Calculated properties

crystal, space group, system, method, remark, result
amorphous HfO2/monolayer WSe2 stack, -, Hf atom (bonded to 6 O at 1.97 to 2.29 Å; 3.3 Å from the defect's centre; 3.2 Å into the amorphous HfO2 from the interface) at an O vacancy with added F (charge +1; 0.5 Å into the amorphous HfO2 from the interface) in a stack, HSE06 ΔSCF on HSE06+D3(BJ) geometries, atoms' shifts narrowly missed their lab check; one small model of the interface; includes a wider rearrangement of the stack; atoms move off their sites; the frozen core made Hf's shifts 21% too large in test molecules, core-level shift (CLS) of Hf 4f from its mean binding energy inside the pristine (defect-free) amorphous HfO2 -0.21 eV
single Mo adatom on Si(100)-(2×1):H (1 H per Si dimer atom), -, reacted surface configurations included, rev-vdW-DF2, "the same calculation in r2SCAN+rVV10 missed its lab check; an atom lies within the surface; it reacts with the surface, and a lower structure may well be missing", "−E_ads, relative to the free atom (positive for stable adsorption) 4.13 eV"
conversion of adsorbed Hf(NH2)F4 to adsorbed Hf(HF)(NH)F3 on the Hf/N-terminated HfN(100) surface, -, -, rev-vdW-DF2, this method missed its lab check, "forward barrier Ea,fwd, referenced to the adsorbed reactant 2.46 eV"
cubic ordered In0.25Al0.75P, P-43m, "yttrium dopant on an aluminum site, ordered alloy", DD-RSH-CAM, -, sole stable charge state 0.00 e
zinc-blende CdTe, F-43m, gallium dopant on a cadmium site, DD-RSH-CAM, a lower state may be missing; a charge may not be stable; a further charge may be stable; this method missed its lab check, most positive stable charge 1 e; lowest stable net charge -1 e
gas-phase ligand exchange BBr3 + Al(N(CH3)2)3 → BBr2N(CH3)2 + Al(N(CH3)2)2Br, -, -, ωB97X-D3(BJ), -, "ΔSTS (298 K, 1 bar, singlet, step 2 of 2, vs. separated reactants) -202.0 J/(mol K); ΔE_ZPE (separated reactants → transition state of singlet step 2 of 2) 9.5 kJ/mol"
clean Ru(0001), -, "C atom (bonded to 3 H and C) of intact adsorbed HNEtMe, coverage 0.99 × 10¹⁴ cm⁻²", PBEsol ΔSCF on r2SCAN+rVV10 geometries, not checked against measurements, "core-level C 1s binding-energy shift (relative to C bonded to 3 H and C in gaseous HNEtMe, after adding the adsorbate-free surface's work function) -0.88 eV"
amorphous In-Ga-Zn-O (In:Ga:Zn = 1:1:2), -, "Zn atom (bonded to 4 O; 2.86 Å from the defect) at an O vacancy holding one H (charge -1; as H on metal; the missing O was bonded to 1 In, 1 Ga and 2 Zn; nearest metals In at 1.6 Å, Ga at 1.6 Å, Zn at 2.5 Å, Ga at 2.9 Å and Zn at 2.9 Å)", DFT (r2SCAN), "such values missed their lab check; a learned potential made the glass; metals trap two of the electrons, and in HSE06 such forms are almost never as stable as charge +1", ⁶⁷Zn quadrupole coupling C_Q (eQV_zz/h) -15.6 MHz; electric field gradient asymmetry parameter 0.31
β-Si3N4(0001) with NH2 and NH coverages of 6.0 and 6.0 nm⁻², -, "band of the Si-N stretch of NH2 bonded to Si (mixed with the antisymmetric Si-N stretch of NH bonded to two Si; 3 modes per cell) at the reacting site after the step N-H* + N-Hf(NH2)3* → (N)2Hf(NH2)2* + NH3 (earlier: HfCl4 binds at N-H and loses Cl as HCl, then NH3 replaces the grafted group's Cl with NH2, releasing HCl (three times)), supercell cross-section 1.5 nm²", rev-vdW-DF2, "such values missed their lab check in r2SCAN+rVV10; the product may have lower forms; less sure, as it couples to atoms that were held", harmonic freq. (intensity-weighted avg.) 830 cm^-1
cubic diamond (C), -, "nitrogen-germanium pair (N_{C}–Ge_{C}), Cs geometry, charge q = -1", HSE06 at r2SCAN's lattice, -, mean separation of the defect's nitrogen atom from 2 neighbouring carbon atoms 1.374 Å
cubic NiSi2, Fm-3m, "C1 (fluorite) structure, fully relaxed tensile deformation in the [100] direction", RPBE, not checked against measurements; in r2SCAN an instability sets in before the peak, engineering tensile strain at peak stress 62.5 %
NiCl2 on the Ni/Si-terminated (111) surface of NiSi at an initial Cl coverage of 6.9 atoms nm⁻², -, cell cross-section 1.16 nm^2, rev-vdW-DF2, "the layer rearranges into a higher form than its reference, and a lower one may exist", closest Ni(ads)–Si(surf) contact 2.26 Å; shortest adsorbate-surface Ni-Ni bond length 2.51 Å; closest Cl(ads)–Ni(surf) contact 2.43 Å; closest Cl(ads)–Si(surf) contact 2.14 Å; largest Ni-Cl bond length inside the adsorbate 2.33 Å